Within DFT-r2SCAN, orthorhombic Ti12Al3Ge in Pmmm, #47 is found to have an electrons per atom (filled shells, Ti 3d) of 2.9, a band centre from the Fermi level (filled shells, Ti 3d) of -1.28 eV, an electrons per atom (filled shells, Al 3p) of 2.7, a band centre from the Fermi level (filled shells, Al 3p) of -2.31 eV, an electrons per atom (filled shells, Ge 4s) of 1.4 and a band centre from the Fermi level (filled shells, Ge 4s) of -9.35 eV. Within r2SCAN+U, monoclinic SrCuPuO5 in C2/c, #15 is found to have an electrons per atom (filled shells, O 2p) of 4.7 and a band centre from the valence band top (filled shells, O 2p) of -2.96 eV. Within r2SCAN+U+rVV10, triclinic HgVCl3 in P-1, #2 is found to have an electrons per atom (filled shells, Hg 5d) of 10, a band centre from the Fermi level (filled shells, Hg 5d) of -6.12 eV, an electrons per atom (filled shells, V 3d) of 3.5, a band centre from the Fermi level (filled shells, V 3d) of -2.24 eV, an electrons per atom (filled shells, Cl 3p) of 5.5 and a band centre from the Fermi level (filled shells, Cl 3p) of -3.66 eV. Within DFT-r2SCAN, CaHfPt in P4/nmm is found to have an electrons per atom (filled shells, Hf 5d) of 3.2, a band centre from the Fermi level (filled shells, Hf 5d) of -2.41 eV, an electrons per atom (filled shells, Pt 5d) of 8.9 and a band centre from the Fermi level (filled shells, Pt 5d) of -4.00 eV. Within DFT-r2SCAN, tetragonal Mg2NiRh in P4/mmm, #123 is found to have an electrons per atom (filled shells, Ni 3d) of 9.1, a band centre from the Fermi level (filled shells, Ni 3d) of -1.19 eV, an electrons per atom (filled shells, Rh 4d) of 8.9 and a band centre from the Fermi level (filled shells, Rh 4d) of -1.97 eV. Within DFT-r2SCAN, monoclinic Au12Zn5Al2 in C2/m, #12 is found to have an electrons per atom (filled shells, Au 5d) of 9.7, a band centre from the Fermi level (filled shells, Au 5d) of -4.98 eV, an electrons per atom (filled shells, Zn 3d) of 10, a band centre from the Fermi level (filled shells, Zn 3d) of -7.75 eV, an electrons per atom (filled shells, Al 3p) of 2.5 and a band centre from the Fermi level (filled shells, Al 3p) of -4.31 eV. monoclinic TiNb3In in C2/m, #12 was studied in DFT-r2SCAN, where its electrons per atom (filled shells, In 5p) equals 2.3 and its band centre from the Fermi level (filled shells, In 5p) equals -2.91 eV. orthorhombic SrCaAuZn in Amm2, #38 was studied in DFT-r2SCAN, where its electrons per atom (filled shells, Au 5d) equals 9.8, its band centre from the Fermi level (filled shells, Au 5d) equals -4.83 eV, its electrons per atom (filled shells, Zn 3d) equals 10 and its band centre from the Fermi level (filled shells, Zn 3d) equals -7.50 eV.